First-principles data

With r²SCAN, we obtain for a (111)-oriented NiDyGe2 surface in Cmcm, No. 63 (non-spin-polarized) an E_surf of 1.2 J m⁻².
Calculations on a neutral vacancy on the O sublattice (VO) in AlCsSiO4 in Pnma, No. 62 (O-rich conditions) with r²SCAN yield a defect formation enthalpy ΔHf of 6.0 eV.
Calculations on Nb at the Si position (NbSi) in 4H-silicon carbide with r²SCAN, against HSE06's band edges yield a defect donor level below the conduction band edge of 0.91 eV, an acceptor ionization energy ΔEA from the valence band edge of 2.87 eV and a deepest defect energy level (above the VBM or below the CBM, whichever is closer) of 0.91 eV.
With r²SCAN+rVV10, we obtain for La3YO6 in R-3 a net spin moment of 0.0 μ_B/atom.